Relaxed structures from a DFT study of these cases:
- methoxo(methyl)bis(methylcyclopentadienyl)hafnium adsorbed on a full inhibitor layer of ethanol (bound by EtOH + OH* → C2H5O* + H2O; 5.9 per nm²) on amorphous HfO2 with 6.7 OH per nm²
- the reaction O-H* + Hf(MeCp)2Me(OMe) → O-Hf(MeCp)2Me* + MeOH (Hf(MeCp)2Me(OMe) = methoxo(methyl)bis(methylcyclopentadienyl)hafnium) at a full inhibitor layer of ethanol (bound by EtOH + OH* → C2H5O* + H2O; 5.9 per nm²) on amorphous HfO2 with 6.7 OH per nm²
- the reaction O-H* + Hf(MeCp)2Me(OMe) → O-Hf(MeCp)2(OMe)* + CH4 (Hf(MeCp)2Me(OMe) = methoxo(methyl)bis(methylcyclopentadienyl)hafnium) at a full inhibitor layer of ethanol (bound by EtOH + OH* → C2H5O* + H2O; 5.9 per nm²) on amorphous HfO2 with 6.7 OH per nm²
- the reaction [C2H5O]* + Hf(MeCp)2Me(OMe) → Me* + [C2H5O]Hf(MeCp)2(OMe) (Hf(MeCp)2Me(OMe) = methoxo(methyl)bis(methylcyclopentadienyl)hafnium) at a full inhibitor layer of ethanol (bound by EtOH + OH* → C2H5O* + H2O; 5.9 per nm²) on amorphous HfO2 with 6.7 OH per nm²
- methoxo(methyl)bis(methylcyclopentadienyl)hafnium adsorbed on a full inhibitor layer of ethanol (bound by EtOH + OH* → C2H5O* + H2O; 5.9 per nm²), less one molecule per cell, on amorphous HfO2 with 6.7 OH per nm²
- the reaction O-H* + Hf(MeCp)2Me(OMe) → O-Hf(MeCp)2(OMe)* + CH4 (Hf(MeCp)2Me(OMe) = methoxo(methyl)bis(methylcyclopentadienyl)hafnium) at a full inhibitor layer of ethanol (bound by EtOH + OH* → C2H5O* + H2O; 5.9 per nm²), less one molecule per cell, on amorphous HfO2 with 6.7 OH per nm²
- the reaction [C2H5O]* + Hf(MeCp)2Me(OMe) → Me* + [C2H5O]Hf(MeCp)2(OMe) (Hf(MeCp)2Me(OMe) = methoxo(methyl)bis(methylcyclopentadienyl)hafnium) at a full inhibitor layer of ethanol (bound by EtOH + OH* → C2H5O* + H2O; 5.9 per nm²), less one molecule per cell, on amorphous HfO2 with 6.7 OH per nm²
- the reaction O-H* + Hf(MeCp)2Me(OMe) → O-Hf(MeCp)2Me* + MeOH (Hf(MeCp)2Me(OMe) = methoxo(methyl)bis(methylcyclopentadienyl)hafnium) at a full inhibitor layer of ethanol (bound by EtOH + OH* → C2H5O* + H2O; 5.9 per nm²), less one molecule per cell, on amorphous HfO2 with 6.7 OH per nm²

They can include metastable forms and reference structures, such as a clean host or a free molecule. Learned potentials proposed many of the starting structures, and made any amorphous part.

A slab (C27H58Hf29O63), relaxed in r2SCAN+rVV10 with the first 49 atoms held:
177
Lattice="11.0452 0 0 -0.3012 10.8186 0 0 0 32.5" pbc="T T F"
H 3.936 6.808 6
O 4.147 7.473 6.655
H 0.503 1.544 7.021
H 2.618 3.776 7.005
O 1.034 0.885 7.479
O 1.971 3.436 7.627
H 6.892 8.544 7.691
O 1.544 9.102 7.869
O 9.528 8.735 8.066
Hf 3.057 7.979 8.209
H 4.377 10.627 8.22
O 2.018 6.307 8.3
O 4.565 9.685 8.312
O 6.901 8.257 8.61
Hf -0.088 9.996 8.559
O 10.165 4.413 8.75
Hf 2.333 1.742 8.914
O 4.261 1.958 8.916
Hf 1.026 4.792 8.981
H 6.879 6.044 8.958
O 9.872 0.572 9.287
O 6.962 5.309 9.578
O 7.571 2.533 9.751
Hf 8.725 8.243 9.782
O 1.72 0.124 9.932
Hf 5.617 9.168 10.042
O 1.548 3.061 10.13
Hf 8.717 4.309 10.109
O 3.958 7.954 10.117
Hf 5.618 2.347 10.356
O 9.403 6.454 10.389
O 10.53 9.066 10.431
O 5.564 0.263 10.567
Hf 8.797 1.012 10.78
O 7.66 9.826 10.836
O 0.983 5.385 10.872
O 5.046 4.194 10.951
O 6.887 7.56 10.973
O 9.74 2.813 11.216
Hf 6.206 5.764 11.69
O 1.466 8.172 11.661
Hf 0.733 10.249 11.7
Hf -0.152 6.857 11.828
Hf 0.517 3.438 11.92
O 7.726 4.499 11.956
O 4.279 2.079 12.061
O 6.846 1.814 12.203
Hf 3.387 7.977 12.179
O 5.192 9.052 12.168
O 9.971 0.166 12.246
O 1.006 1.489 12.335
O 4.154 6.125 12.348
O 10.262 5.04 12.528
Hf 5.142 0.3 12.643
O 2.8 10.171 12.58
Hf 4.034 3.952 12.812
O 9.372 8.082 12.816
Hf 7.355 8.701 12.752
O 2.071 4.134 13.214
O 6.68 6.899 13.427
O 6.683 10.471 13.515
Hf 7.395 3.182 13.586
O 5.77 4.363 13.618
O 0.439 9.894 13.718
O 0.405 6.867 13.915
Hf 10.752 1.059 13.961
O -0.067 3.143 14.124
O 8.82 1.77 14.279
O 2.982 8.064 14.311
Hf 10.26 5.148 14.491
O 4.461 0.122 14.56
O 8.291 4.734 14.746
Hf 10.166 8.611 14.742
O 3.784 2.829 14.808
Hf 2.263 10.053 14.755
O 7.864 8.701 14.911
O 1.511 1.188 15.032
O 6.487 1.978 15.061
Hf 7.854 0.225 15.155
Hf 1.831 3.26 15.151
Hf 7.553 6.609 15.233
O 9.555 10.513 15.339
Hf 1.87 6.754 15.543
O 9.515 6.826 15.588
O 0.723 5.015 15.714
O 3.214 5.263 15.946
O 0.936 8.636 15.871
Hf 4.777 1.553 15.971
H 10.081 2.622 16.444
O 3.35 0.014 16.679
O 6.511 0.222 16.772
H 10.865 1.134 17.012
O 6.83 6.311 16.991
H 5.874 9.016 17.007
O 1.727 3.151 17.221
C 10.509 2.115 17.315
H 7.797 3.85 17.335
H 9.22 4.902 17.333
H 1.135 10.735 17.44
H 8.31 9.486 17.499
O 4.505 2.929 17.641
H 10.839 6.156 17.611
C 6.178 9.88 17.607
O 1.827 6.49 17.715
C 2.454 0.118 17.79
C 8.334 4.613 17.9
H 9.688 1.975 18.027
C 0.54 2.932 17.995
Hf 3.168 4.745 17.956
H 0.104 8.618 18.095
H 2.462 1.149 18.154
C 7.437 5.799 18.172
H 0.128 3.9 18.286
C 0.526 6.51 18.341
H 5.508 7.461 18.25
C 7.53 9.647 18.251
H 5.41 10.02 18.373
H 2.472 8.941 18.456
H 6.969 2.2 18.598
H 4.7 1.157 18.714
H 8.013 6.601 18.653
H 8.673 4.188 18.847
H 6.632 5.511 18.848
C 4.832 2.238 18.87
H 0.843 2.431 18.914
O 4.453 5.86 18.913
H 3.909 7.82 18.883
C 0.071 7.853 18.87
H 7.507 8.759 18.883
C 2.514 9.948 18.867
H 7.817 10.504 18.865
C 4.804 7.217 19.046
H 0.55 5.788 19.158
H 10.081 7.745 19.211
C 6.238 2.503 19.348
H 3.514 10.125 19.269
H 4.107 2.533 19.632
H 6.377 3.56 19.574
O 2.313 4.172 19.696
H 0.667 8.182 19.718
H 1.808 10.006 19.696
H 2.582 1.277 20.265
H 6.428 1.928 20.259
C 5.415 7.583 20.39
H 5.772 8.616 20.352
H 10.068 3.642 20.525
H 6.269 6.944 20.627
H 10.995 1.397 20.734
H 10.263 5.387 20.713
H 2.344 6.964 20.749
C 2.119 1.549 21.196
C 10.486 4.42 21.174
H 4.698 7.518 21.204
C 0.735 1.615 21.441
Hf 1.642 4.007 21.515
H 4.334 5.403 21.607
H 10.742 7.382 21.615
C 2.351 6.411 21.677
H 4.797 2.751 22.036
H 9.916 4.382 22.109
C 3.412 5.59 22.136
H 4.733 1.001 22.21
C 2.811 1.936 22.372
C 4.298 1.937 22.568
C 1.295 6.346 22.616
C 0.046 7.161 22.622
C 0.552 2.032 22.782
H 0.231 8.117 23.123
H 10.286 6.655 23.156
H 10.649 2.193 23.271
C 1.823 2.206 23.356
C 3.013 5.014 23.36
H 4.549 2.033 23.625
C 1.702 5.458 23.644
H 3.605 4.343 23.961
H 2.022 2.517 24.371
H 1.108 5.189 24.506

A slab (C28H62Hf29O64), relaxed in r2SCAN+rVV10 with the first 49 atoms held:
183
Lattice="11.0452 0 0 -0.3012 10.8186 0 0 0 32.5" pbc="T T F"
H 3.936 6.808 6
O 4.147 7.473 6.655
H 0.503 1.544 7.021
H 2.618 3.776 7.005
O 1.034 0.885 7.479
O 1.971 3.436 7.627
H 6.892 8.544 7.691
O 1.544 9.102 7.869
O 9.528 8.735 8.066
Hf 3.057 7.979 8.209
H 4.377 10.627 8.22
O 2.018 6.307 8.3
O 4.565 9.685 8.312
O 6.901 8.257 8.61
Hf -0.088 9.996 8.559
O 10.165 4.413 8.75
Hf 2.333 1.742 8.914
O 4.261 1.958 8.916
Hf 1.026 4.792 8.981
H 6.879 6.044 8.958
O 9.872 0.572 9.287
O 6.962 5.309 9.578
O 7.571 2.533 9.751
Hf 8.725 8.243 9.782
O 1.72 0.124 9.932
Hf 5.617 9.168 10.042
O 1.548 3.061 10.13
Hf 8.717 4.309 10.109
O 3.958 7.954 10.117
Hf 5.618 2.347 10.356
O 9.403 6.454 10.389
O 10.53 9.066 10.431
O 5.564 0.263 10.567
Hf 8.797 1.012 10.78
O 7.66 9.826 10.836
O 0.983 5.385 10.872
O 5.046 4.194 10.951
O 6.887 7.56 10.973
O 9.74 2.813 11.216
Hf 6.206 5.764 11.69
O 1.466 8.172 11.661
Hf 0.733 10.249 11.7
Hf -0.152 6.857 11.828
Hf 0.517 3.438 11.92
O 7.726 4.499 11.956
O 4.279 2.079 12.061
O 6.846 1.814 12.203
Hf 3.387 7.977 12.179
O 5.192 9.052 12.168
O 9.962 0.178 12.259
O 1.002 1.494 12.341
O 4.16 6.125 12.352
Hf 5.149 0.306 12.648
O 10.266 5.04 12.553
O 2.788 10.175 12.573
Hf 7.363 8.701 12.74
Hf 4.04 3.948 12.819
O 9.378 8.086 12.814
O 2.072 4.144 13.211
O 6.69 6.899 13.425
O 6.698 10.466 13.486
Hf 7.4 3.176 13.588
O 5.778 4.366 13.625
O 0.434 9.898 13.717
O 0.398 6.86 13.92
Hf 10.761 1.066 13.977
O -0.055 3.149 14.147
O 8.827 1.775 14.316
O 2.993 8.062 14.286
Hf 10.249 5.142 14.528
O 4.453 0.079 14.554
Hf 10.169 8.612 14.745
O 3.782 2.794 14.772
O 8.278 4.712 14.816
Hf 2.25 10.069 14.76
O 7.869 8.711 14.908
O 1.525 1.189 15.042
O 6.44 1.911 14.959
Hf 7.858 0.195 15.139
Hf 1.851 3.304 15.151
Hf 7.532 6.623 15.234
O 9.565 10.511 15.355
Hf 1.906 6.755 15.469
O 9.495 6.832 15.59
O 0.698 5.02 15.777
O 3.18 5.166 15.825
Hf 4.768 1.536 15.947
O 0.946 8.628 15.861
H 10.25 2.436 16.47
O 3.38 0.01 16.688
O 6.536 0.236 16.755
O 6.712 6.583 16.982
H 7.353 2.449 17.113
H 0.077 1.059 17.173
O 1.888 3.145 17.255
C 10.702 2.04 17.386
H 7.013 4.157 17.404
H 6.267 9.121 17.467
O 4.638 2.957 17.6
O 2.181 6.658 17.566
H 10.59 7.15 17.676
H 1.374 10.341 17.721
C 6.361 10.142 17.846
C 2.628 0.035 17.901
C 7.073 3.175 17.871
Hf 3.243 4.803 17.895
H 8.065 7.854 17.893
H 8.537 10.194 17.923
C 0.669 2.989 17.988
H 9.887 1.919 18.105
H 0.218 3.979 18.098
H 2.397 1.072 18.159
C 7.358 7.055 18.157
H 8.861 5.52 18.265
H 1.565 8.468 18.278
C 5.751 2.834 18.519
H 5.532 10.306 18.532
H 7.861 3.195 18.627
C 0.043 7.028 18.638
C 1.49 7.422 18.555
H 3.523 9.238 18.649
C 7.672 10.363 18.576
H 6.597 7.493 18.805
H 8.024 0.57 18.949
H 5.768 1.81 18.919
O 4.67 5.687 18.896
H -0.044 5.99 18.948
C 8.107 5.982 18.905
H 0.931 2.639 18.988
C 3.095 10.172 19.012
H 7.435 5.21 19.261
H 5.574 3.503 19.364
H 10.571 7.656 19.37
H 7.761 9.684 19.427
H 3.896 10.809 19.389
H 1.988 7.263 19.514
O 2.248 4.575 19.633
H 3.649 2.22 19.704
H 10.169 4.251 19.772
H 8.611 6.421 19.767
H 5.079 8.108 19.883
H 2.449 9.943 19.86
C 4.977 5.973 20.235
H 6.039 5.772 20.42
H 1.438 1.001 20.571
C 4.672 7.412 20.617
C 3.339 2.15 20.732
H 3.598 7.58 20.685
C 10.394 4.244 20.825
H 4.403 5.312 20.892
C 2.149 1.538 21.181
H 10.261 2.084 21.338
H 10.757 6.398 21.285
H 0.624 9.095 21.282
Hf 1.796 4.003 21.456
C 10.442 3.103 21.648
C 10.691 5.376 21.624
H 5.115 7.645 21.588
C 3.98 2.724 21.848
H 4.903 3.286 21.838
H 1.582 7.802 22.041
C 1.232 8.829 22.146
H 2.082 9.506 22.207
O 2.627 5.435 22.496
C 2.086 1.7 22.588
C 3.207 2.437 23.009
C 10.743 3.54 22.966
C 10.877 4.94 22.959
H 0.63 8.919 23.049
H 1.312 1.313 23.232
H 4.555 5.571 23.227
C 3.536 5.94 23.414
H 3.565 7.034 23.355
H 10.837 2.915 23.842
H 0.844 6.565 23.917
C 0.105 5.798 24.146
C 3.558 2.767 24.423
H 3.262 5.668 24.441
H 4.391 3.467 24.473
H 10.237 6.302 24.476
H 3.852 1.863 24.963
H 2.715 3.208 24.962
H 0.477 5.205 24.983

A slab (C27H58Hf29O64), relaxed in r2SCAN+rVV10 with the first 49 atoms held:
178
Lattice="11.0452 0 0 -0.3012 10.8186 0 0 0 32.5" pbc="T T F"
H 3.936 6.808 6
O 4.147 7.473 6.655
H 0.503 1.544 7.021
H 2.618 3.776 7.005
O 1.034 0.885 7.479
O 1.971 3.436 7.627
H 6.892 8.544 7.691
O 1.544 9.102 7.869
O 9.528 8.735 8.066
Hf 3.057 7.979 8.209
H 4.377 10.627 8.22
O 2.018 6.307 8.3
O 4.565 9.685 8.312
O 6.901 8.257 8.61
Hf -0.088 9.996 8.559
O 10.165 4.413 8.75
Hf 2.333 1.742 8.914
O 4.261 1.958 8.916
Hf 1.026 4.792 8.981
H 6.879 6.044 8.958
O 9.872 0.572 9.287
O 6.962 5.309 9.578
O 7.571 2.533 9.751
Hf 8.725 8.243 9.782
O 1.72 0.124 9.932
Hf 5.617 9.168 10.042
O 1.548 3.061 10.13
Hf 8.717 4.309 10.109
O 3.958 7.954 10.117
Hf 5.618 2.347 10.356
O 9.403 6.454 10.389
O 10.53 9.066 10.431
O 5.564 0.263 10.567
Hf 8.797 1.012 10.78
O 7.66 9.826 10.836
O 0.983 5.385 10.872
O 5.046 4.194 10.951
O 6.887 7.56 10.973
O 9.74 2.813 11.216
Hf 6.206 5.764 11.69
O 1.466 8.172 11.661
Hf 0.733 10.249 11.7
Hf -0.152 6.857 11.828
Hf 0.517 3.438 11.92
O 7.726 4.499 11.956
O 4.279 2.079 12.061
O 6.846 1.814 12.203
Hf 3.387 7.977 12.179
O 5.192 9.052 12.168
O 9.962 0.178 12.259
O 1.002 1.494 12.342
O 4.16 6.124 12.353
Hf 5.146 0.305 12.648
O 10.266 5.039 12.552
O 2.788 10.176 12.572
Hf 7.362 8.702 12.739
Hf 4.04 3.948 12.82
O 9.379 8.087 12.813
O 2.072 4.144 13.213
O 6.688 6.9 13.424
O 6.697 10.466 13.486
Hf 7.399 3.175 13.589
O 5.778 4.365 13.626
O 0.434 9.899 13.717
O 0.399 6.859 13.917
Hf 10.762 1.066 13.979
O -0.055 3.149 14.15
O 8.826 1.774 14.315
O 2.996 8.062 14.284
Hf 10.249 5.142 14.526
O 4.452 0.076 14.555
Hf 10.169 8.613 14.742
O 3.78 2.789 14.773
O 8.279 4.711 14.815
Hf 2.248 10.067 14.762
O 7.87 8.711 14.905
O 1.524 1.188 15.048
O 6.442 1.912 14.965
Hf 7.857 0.194 15.139
Hf 1.851 3.304 15.156
Hf 7.533 6.622 15.231
O 9.565 10.511 15.357
Hf 1.912 6.751 15.464
O 9.495 6.832 15.584
O 0.699 5.024 15.776
O 3.183 5.163 15.818
Hf 4.766 1.529 15.947
O 0.948 8.627 15.856
H 10.241 2.455 16.484
O 3.377 0.002 16.693
O 6.528 0.225 16.75
O 6.726 6.592 16.985
H 7.34 2.427 17.146
H 0.069 1.083 17.192
O 1.878 3.16 17.262
C 10.692 2.064 17.402
H 6.993 4.135 17.43
H 6.269 9.106 17.451
O 4.623 2.943 17.603
O 2.196 6.66 17.56
H 10.612 7.152 17.606
H 1.357 10.342 17.708
C 6.341 10.126 17.838
C 2.608 0.038 17.896
C 7.051 3.154 17.899
Hf 3.254 4.805 17.893
H 8.089 7.853 17.894
C 0.66 3.016 17.999
H 8.512 10.204 17.954
H 2.372 1.076 18.142
H 9.876 1.944 18.12
H 0.21 4.008 18.102
H 8.879 5.507 18.235
C 7.383 7.052 18.158
H 1.573 8.469 18.266
C 5.724 2.81 18.534
C 1.487 7.424 18.537
H 5.495 10.275 18.506
C 0.037 7.038 18.583
C 7.635 10.36 18.594
H 7.833 3.177 18.663
H 3.48 9.242 18.684
H 6.628 7.487 18.815
H 5.735 1.784 18.927
O 4.706 5.674 18.869
H -0.067 6.003 18.899
C 8.134 5.969 18.887
H 7.968 0.566 18.971
H 0.922 2.676 19.002
C 3.058 10.185 19.027
H 7.461 5.197 19.241
H 10.547 7.677 19.29
H 4.164 0 19.4
H 5.539 3.474 19.382
H 7.717 9.678 19.443
H 1.962 7.258 19.506
O 2.285 4.594 19.64
H 3.576 2.179 19.688
H 8.649 6.395 19.75
H 5.018 8.098 19.832
H 10.196 4.254 19.863
H 2.401 9.979 19.874
C 5.023 5.968 20.204
H 6.095 5.812 20.37
H 1.317 1.084 20.601
C 4.668 7.394 20.589
C 3.283 2.122 20.723
H 3.59 7.515 20.696
C 10.457 4.345 20.904
H 4.49 5.284 20.871
H -0.121 6.519 21.135
C 2.07 1.578 21.196
Hf 1.867 4.06 21.485
H 5.135 7.658 21.54
H 10.263 2.259 21.641
C 10.829 5.539 21.575
C 3.979 2.658 21.824
H 4.93 3.172 21.792
C 10.493 3.296 21.839
O 2.809 5.428 22.504
C 2.043 1.748 22.604
C 0.009 5.234 22.935
C 3.215 2.419 23
C 10.875 3.846 23.092
H 4.747 5.543 23.205
H 1.256 1.42 23.266
C 3.732 5.912 23.417
H 3.764 7.007 23.381
H 1.001 7.005 23.606
H -0.052 3.304 24.019
C 0.369 6.21 24.002
C 3.613 2.735 24.405
H 4.477 3.397 24.432
H 3.476 5.619 24.443
H 10.515 6.67 24.421
H 0.907 5.728 24.82
H 3.879 1.821 24.941
H 2.803 3.214 24.961

A slab (C14H42Hf28O63), relaxed in r2SCAN+rVV10 with the first 49 atoms held:
147
Lattice="11.0452 0 0 -0.3012 10.8186 0 0 0 30" pbc="T T F"
H 3.936 6.808 6
O 4.147 7.473 6.655
H 0.503 1.544 7.021
H 2.618 3.776 7.005
O 1.034 0.885 7.479
O 1.971 3.436 7.627
H 6.892 8.544 7.691
O 1.544 9.102 7.87
O 9.528 8.735 8.066
Hf 3.057 7.979 8.209
H 4.377 10.627 8.22
O 2.018 6.307 8.3
O 4.565 9.685 8.312
O 6.901 8.257 8.61
Hf -0.088 9.996 8.559
O 10.165 4.413 8.75
Hf 2.333 1.742 8.914
O 4.261 1.958 8.916
Hf 1.026 4.792 8.981
H 6.879 6.044 8.958
O 9.872 0.572 9.287
O 6.962 5.309 9.578
O 7.571 2.533 9.751
Hf 8.725 8.243 9.782
O 1.72 0.124 9.932
Hf 5.617 9.168 10.042
O 1.548 3.061 10.13
Hf 8.717 4.309 10.109
O 3.958 7.954 10.117
Hf 5.618 2.347 10.356
O 9.403 6.454 10.389
O 10.53 9.066 10.431
O 5.564 0.263 10.567
Hf 8.797 1.012 10.78
O 7.66 9.826 10.836
O 0.983 5.385 10.872
O 5.046 4.194 10.951
O 6.887 7.56 10.973
O 9.74 2.813 11.216
Hf 6.206 5.764 11.69
O 1.466 8.172 11.661
Hf 0.733 10.249 11.7
Hf -0.152 6.857 11.828
Hf 0.517 3.438 11.92
O 7.726 4.499 11.956
O 4.279 2.079 12.061
O 6.846 1.814 12.203
Hf 3.387 7.977 12.179
O 5.192 9.052 12.168
O 9.961 0.186 12.266
O 4.17 6.119 12.347
O 0.995 1.492 12.355
Hf 5.176 0.304 12.643
O 10.275 5.036 12.576
O 2.783 10.196 12.56
Hf 4.034 3.963 12.813
O 9.398 8.112 12.817
Hf 7.37 8.659 12.766
O 2.067 3.994 13.153
O 6.764 6.861 13.466
O 6.722 10.446 13.481
Hf 7.462 3.151 13.586
O 5.792 4.314 13.622
O 0.439 9.913 13.728
O 0.41 6.866 13.881
Hf 10.778 1.07 13.992
O -0.064 3.158 14.21
O 3.017 8.115 14.24
O 8.85 1.757 14.313
O 4.485 0.017 14.549
Hf 10.25 5.15 14.554
Hf 2.25 10.089 14.749
O 8.297 4.706 14.844
Hf 10.156 8.614 14.75
O 6.482 1.857 14.936
O 3.848 2.794 14.91
H 5.653 5.062 14.946
O 7.885 8.72 14.941
Hf 7.886 0.157 15.143
O 1.54 1.228 15.085
Hf 1.86 3.345 15.127
O 3.206 5.209 15.124
Hf 1.924 6.799 15.337
Hf 7.514 6.616 15.424
O 9.597 10.52 15.39
O 9.545 6.832 15.574
O 0.756 5.056 15.801
O 5.776 5.489 15.862
O 0.987 8.627 15.851
Hf 4.842 1.435 15.952
O 3.064 10.797 16.707
O 6.585 0.174 16.782
Hf 4.156 4.864 16.95
H 7.778 2.85 17.222
O 2.448 3.513 17.188
O 2.928 6.648 17.193
O 5.089 2.93 17.435
H 10.7 3.527 17.396
O 7.441 6.932 17.389
H 1.832 1.041 17.551
H 3.086 8.626 17.703
H 6.49 9.137 17.689
C 2.451 0.177 17.787
H 9.02 8.183 17.847
H 1.485 10.127 17.842
H 7.3 4.423 17.871
H 0.282 1.999 18.044
H 9.866 5.843 18.012
C 6.46 10.198 17.962
H 8.611 10.431 18.047
C 7.385 3.361 18.105
C 0.23 3.076 18.206
C 2.963 7.662 18.202
C 1.601 3.719 18.327
C 8.394 7.398 18.303
H 0.828 7.8 18.405
C 6.04 2.799 18.5
H 1.467 4.796 18.473
H 5.589 10.347 18.608
O 4.797 5.38 18.705
C 7.734 10.614 18.676
H 6.12 1.739 18.756
C 9.299 6.298 18.828
H 3.843 7.492 18.821
H 8.014 0.856 18.923
H 8.101 3.243 18.923
C 1.704 7.647 19.039
C 3.166 0.393 19.104
H 3.816 1.27 19.053
H 10.722 3.25 19.132
H 2.127 3.32 19.203
H 7.874 7.864 19.152
H 8.715 5.523 19.326
H 5.643 3.317 19.376
H 3.468 10.343 19.379
H 1.596 6.697 19.566
H 10.008 6.709 19.551
H 5.691 6.982 19.617
H 7.867 10.046 19.598
C 5.454 5.926 19.806
H 1.734 8.447 19.783
H 2.437 0.566 19.901
H 6.42 5.418 19.94
H 3.672 6.323 20.963
C 4.616 5.784 21.064
H 4.387 4.732 21.248
H 5.148 6.178 21.933

A slab (C28H62Hf29O64), relaxed in r2SCAN+rVV10 with the first 49 atoms held:
183
Lattice="11.0452 0 0 -0.3012 10.8186 0 0 0 32.5" pbc="T T F"
H 3.936 6.808 6
O 4.147 7.473 6.655
H 0.503 1.544 7.021
H 2.618 3.776 7.005
O 1.034 0.885 7.479
O 1.971 3.436 7.627
H 6.892 8.544 7.691
O 1.544 9.102 7.87
O 9.528 8.735 8.066
Hf 3.057 7.979 8.209
H 4.377 10.627 8.22
O 2.018 6.307 8.3
O 4.565 9.685 8.312
O 6.901 8.257 8.61
Hf -0.088 9.996 8.559
O 10.165 4.413 8.75
Hf 2.333 1.742 8.914
O 4.261 1.958 8.916
Hf 1.026 4.792 8.981
H 6.879 6.044 8.958
O 9.872 0.572 9.287
O 6.962 5.309 9.578
O 7.571 2.533 9.751
Hf 8.725 8.243 9.782
O 1.72 0.124 9.932
Hf 5.617 9.168 10.042
O 1.548 3.061 10.13
Hf 8.717 4.309 10.109
O 3.958 7.954 10.117
Hf 5.618 2.347 10.356
O 9.403 6.454 10.389
O 10.53 9.066 10.431
O 5.564 0.263 10.567
Hf 8.797 1.012 10.78
O 7.66 9.826 10.836
O 0.983 5.385 10.872
O 5.046 4.194 10.951
O 6.887 7.56 10.973
O 9.74 2.813 11.216
Hf 6.206 5.764 11.69
O 1.466 8.172 11.661
Hf 0.733 10.249 11.7
Hf -0.152 6.857 11.828
Hf 0.517 3.438 11.92
O 7.726 4.499 11.956
O 4.279 2.079 12.061
O 6.846 1.814 12.203
Hf 3.387 7.977 12.179
O 5.192 9.052 12.168
O 9.957 0.18 12.266
O 0.987 1.485 12.346
O 4.169 6.114 12.345
Hf 5.18 0.304 12.646
O 10.28 5.037 12.576
O 2.787 10.193 12.559
Hf 4.039 3.976 12.8
O 9.396 8.107 12.817
Hf 7.37 8.652 12.768
O 2.081 3.94 13.145
O 6.756 6.855 13.467
O 6.724 10.439 13.479
Hf 7.462 3.144 13.59
O 5.785 4.299 13.638
O 0.441 9.908 13.724
O 0.413 6.865 13.884
Hf 10.776 1.065 13.985
O -0.07 3.157 14.203
O 3.017 8.113 14.237
O 8.852 1.755 14.314
O 4.477 0.04 14.548
Hf 10.251 5.154 14.556
Hf 2.249 10.094 14.749
O 8.294 4.709 14.836
Hf 10.161 8.607 14.75
O 6.483 1.836 14.926
O 7.881 8.713 14.944
H 5.669 5.04 14.973
Hf 7.893 0.148 15.14
O 1.546 1.219 15.066
O 3.864 2.832 15.059
Hf 1.842 3.336 15.129
O 3.163 5.188 15.088
Hf 7.509 6.611 15.431
Hf 1.938 6.803 15.353
O 9.602 10.515 15.382
O 9.54 6.831 15.569
O 0.748 5.054 15.811
O 5.773 5.475 15.891
O 0.986 8.631 15.853
Hf 4.871 1.408 15.992
O 3.075 10.794 16.708
O 6.613 0.155 16.787
Hf 4.13 4.733 16.887
H 7.918 2.72 17.05
O 3.069 6.658 17.123
O 2.403 3.449 17.187
H 10.636 3.442 17.311
O 5.22 2.931 17.439
O 7.466 6.887 17.405
H 1.856 1.016 17.602
H 7.532 4.341 17.64
H 3.287 8.631 17.636
H 6.502 9.131 17.724
C 2.491 0.157 17.816
H 9.034 8.164 17.838
C 7.587 3.289 17.921
H 9.948 5.85 17.907
H 1.543 10.097 17.887
H 0.237 1.927 17.973
C 6.52 10.198 17.976
H 8.678 10.383 17.96
C 0.161 3.004 18.133
C 3.143 7.67 18.137
C 1.513 3.672 18.293
C 8.446 7.352 18.297
C 6.251 2.81 18.432
H 1.366 4.75 18.416
H 1.012 7.884 18.355
C 7.835 10.581 18.629
H 6.297 1.763 18.744
H 8.333 3.188 18.712
H 5.684 10.392 18.655
C 9.402 6.265 18.756
H 4.024 7.481 18.754
H 8.153 0.822 18.887
H 3.875 1.272 19.05
H 10.63 3.167 19.047
C 1.887 7.693 18.982
C 3.25 0.375 19.107
C 4.247 5.047 19.134
H 2.013 3.297 19.191
H 7.944 7.787 19.174
H 5.964 3.39 19.308
H 8.868 5.459 19.261
H 3.584 10.338 19.343
H 5.222 5.469 19.415
H 1.743 6.744 19.501
H 10.13 6.682 19.457
H 7.997 10.003 19.54
H 4.177 4.063 19.615
H 3.499 5.676 19.615
H 1.951 8.482 19.735
H 2.551 0.514 19.937
H 5.549 8.642 20.046
H 7.068 5.972 20.607
H 6.409 0.005 21.148
C 5.808 8.674 21.114
H 6.885 8.458 21.182
H 5.601 3.915 21.506
C 7.111 5.552 21.602
H 8.962 7.575 21.602
H 4.48 10.299 21.62
C 5.542 10.057 21.687
O 5.053 7.705 21.786
H 2.696 5.623 21.905
C 6.327 4.471 22.079
H 2.65 8.429 22.085
C 8.919 7.137 22.599
C 7.92 6.027 22.657
H 5.835 10.082 22.738
H 9.918 6.765 22.84
C 3.019 5.774 22.925
C 2.376 8.28 23.129
H 1.285 8.274 23.201
Hf 5.441 6.473 23.267
H 8.679 7.931 23.311
C 6.668 4.264 23.438
H 3.788 3.771 23.502
C 2.95 7.001 23.639
H 2.746 9.132 23.7
C 3.608 4.802 23.762
C 7.629 5.23 23.796
H 6.254 3.511 24.091
O 6.245 7.791 24.454
H 8.076 5.35 24.773
C 3.523 6.777 24.908
C 3.941 5.426 24.989
H 3.659 7.529 25.672
C 6.808 8.139 25.671
H 7.06 9.206 25.683
H 4.417 4.955 25.836
H 7.731 7.575 25.866
H 6.118 7.948 26.505
